Calculated properties

| Compound | System | Theory | Remark | Lattice thermal conductivity at 300 K with defect scattering from the mass difference only [W/m-K] | LTC at 300 K with the defect modelled solely by changes in interatomic force constants [W/m-K] |
|---|---|---|---|---|---|
| β-CSi | substitutional Mo impurity at the Si site, neutral charge state, spin moment 2 μB, defect density 1×10²⁰ cm⁻³ | HSE06 (partly with r2SCAN force constants) + T-matrix and Boltzmann transport | the same calculation in r2SCAN missed its lab check; leaves out scattering by the defect's spin or reorientation; may not be converged in the phonon mesh; from a small supercell, whose images affect the defect strongly | 237 | 321 |